Simulation summary

polar orthorhombic (Pca21) Hf₀.₅Zr₀.₅O₂ with Ba on 6.25% of the cation sites and compensating vacancies on 3.12% of the O sites, (111) layer strained biaxially by +2%, random alloy modelled by a single Hf₁₅Zr₁₅Ba₂O₆₂ SQS, no domain walls, long axis as 1 and polarization direction as 3, fluorite taken as the nonpolar reference / PBEsol (remark: not checked against measurements; the polar phase is strongly distorted) / C44: 70 GPa / C55: 41 GPa / C66: 55 GPa
polar orthorhombic (Pca21) Hf₀.₅Zr₀.₅O₂ with Gd on 6.25% of the cation sites and compensating vacancies on 1.56% of the O sites, (111) layer strained biaxially by +2%, random alloy modelled by a single Hf₁₅Zr₁₅Gd₂O₆₃ SQS, no domain walls, long axis as 1 and polarization direction as 3, fluorite taken as the nonpolar reference / LDA (remark: not checked against measurements) / C44: 78 GPa / C55: 65 GPa / C66: 101 GPa
polar orthorhombic (Pca21) ZrO₂ with Ti on 6.25% of the cation sites, (111) layer strained biaxially by 0%, random alloy modelled by a single Zr₃₀Ti₂O₆₄ SQS, no domain walls, long axis as 1 and polarization direction as 3, fluorite taken as the nonpolar reference / r2SCAN (remark: not checked against measurements) / C44: 81 GPa / C55: 68 GPa / C66: 112 GPa
polar orthorhombic (Pca21) HfO2 with Gd on 12.5% of the cation sites, Ce on 6.25% of the cation sites and compensating vacancies on 3.12% of the O sites, stress-free, one quasi-random Hf26Gd4Ce2O62 cell, single domain, axis 1 the long one and 3 along the polarization as counted from fluorite / r2SCAN+rVV10 (remark: not checked against measurements; the polar phase is strongly distorted) / C44: 74 GPa / C55: 66 GPa / C66: 76 GPa
polar orthorhombic (Pca21) Hf₀.₅Zr₀.₅O₂ with Sc on 12.5% of the cation sites and compensating vacancies on 3.12% of the O sites, (111) layer strained biaxially by -2%, random alloy modelled by a single Hf₁₄Zr₁₄Sc₄O₆₂ SQS, no domain walls, long axis as 1 and polarization direction as 3, fluorite taken as the nonpolar reference / LDA (remark: not checked against measurements; the polar phase is strongly distorted) / C44: 45 GPa / C55: 65 GPa / C66: 76 GPa
polar orthorhombic (Pca21) HfO₂ with Sc on 6.25% of the cation sites and compensating vacancies on 1.56% of the O sites, (111) layer strained biaxially by -3%, random alloy modelled by a single Hf₃₀Sc₂O₆₃ SQS, no domain walls, long axis as 1 and polarization direction as 3, fluorite taken as the nonpolar reference / LDA (remark: not checked against measurements) / C44: 91 GPa / C55: 102 GPa / C66: 141 GPa
Pca2₁ ZrO₂, coherently strained (011) film, +3% biaxial, single ferroelectric domain, 1-axis long, 3-axis parallel to the fluorite-referenced polarization / r2SCAN+rVV10 (remark: not checked against measurements) / C44: 80 GPa / C55: 54 GPa / C66: 99 GPa
polar orthorhombic (Pca21) ZrO₂ with Y on 12.5% of the cation sites and compensating vacancies on 3.12% of the O sites, (111) layer strained biaxially by +2%, random alloy modelled by a single Zr₂₈Y₄O₆₂ SQS, no domain walls, long axis as 1 and polarization direction as 3, fluorite taken as the nonpolar reference / PBEsol (remark: not checked against measurements; the polar phase is strongly distorted; a more distorted form of the stress-free polar phase is lower) / C44: 53 GPa / C55: 38 GPa / C66: 73 GPa
polar orthorhombic (Pca21) Hf0.5Zr0.5O2 with Si on 6.25% of the cation sites and uncompensated vacancies on 1.56% of the O sites, stress-free, one quasi-random Hf15Zr15Si2O63 cell, single domain, axis 1 the long one and 3 along the polarization as counted from fluorite / PBEsol (remark: not checked against measurements) / C44: 73 GPa / C55: 31 GPa / C66: 88 GPa
Pca2₁ ZrO₂ with Y on 12.5% and W on 6.25% of the cation sites, at zero stress, single quasirandom Zr₂₆Y₄W₂O₆₄ supercell without domain walls, tensor axes: 1 long axis, 3 along P (P = 0 in fluorite) / r2SCAN+rVV10 (remark: not checked against measurements) / C44: 81 GPa / C55: 74 GPa / C66: 106 GPa
polar orthorhombic (Pca21) ZrO₂ with Si on 3.12% of the cation sites, at zero stress, single quasirandom Zr₃₁SiO₆₄ supercell without domain walls, tensor axes: 1 long axis, 3 along P (P = 0 in fluorite) / HSE06 (remark: not checked against measurements) / C44: 82 GPa / C55: 61 GPa / C66: 105 GPa
polar orthorhombic (Pca21) Hf₀.₅Zr₀.₅O₂ with Lu on 6.25% of the cation sites and compensating vacancies on 1.56% of the O sites, (111) layer strained biaxially by -2%, random alloy modelled by a single Hf₁₅Zr₁₅Lu₂O₆₃ SQS, no domain walls, long axis as 1 and polarization direction as 3, fluorite taken as the nonpolar reference / LDA (remark: not checked against measurements) / C44: 86 GPa / C55: 93 GPa / C66: 129 GPa
polar orthorhombic (Pca21) Hf₀.₂₅Zr₀.₇₅O₂ with Ba on 6.25% of the cation sites and compensating vacancies on 3.12% of the O sites, at zero stress, single quasirandom Zr₂₃Hf₇Ba₂O₆₂ supercell without domain walls, tensor axes: 1 long axis, 3 along P (P = 0 in fluorite) / LDA (remark: not checked against measurements) / C44: 84 GPa / C55: 81 GPa / C66: 105 GPa
layer-doped Pca21 ZrO₂ (Sr cation fraction 6.25%, adjacent cation planes parallel to the ab plane filled in succession, charge compensated by vacancies on 3.12% of the O sublattice), zero stress, Zr₃₀Sr₂O₆₂ supercell, single domain, axis 1 ∥ long axis, axis 3 ∥ P (fluorite reference) / r2SCAN+rVV10 (remark: not checked against measurements) / C44: 75 GPa / C55: 68 GPa / C66: 96 GPa
cation–anion codoped Pca2₁ HfO₂ (Sc on 12.5% of cation sites, F on 6.25% of anion sites), at zero stress, single quasirandom Hf₂₈Sc₄O₆₀F₄ supercell without domain walls, tensor axes: 1 long axis, 3 along P (P = 0 in fluorite) / LDA (remark: not checked against measurements) / C44: 90 GPa / C55: 95 GPa / C66: 131 GPa
polar orthorhombic (Pca21) HfO2 with Mg on 3.12% of the cation sites and compensating vacancies on 1.56% of the O sites, (001) film at -3% biaxial strain, one quasi-random Hf31MgO63 cell, single domain, axis 1 the long one and 3 along the polarization as counted from fluorite / r2SCAN (remark: not checked against measurements) / C44: 95 GPa / C55: 103 GPa / C66: 151 GPa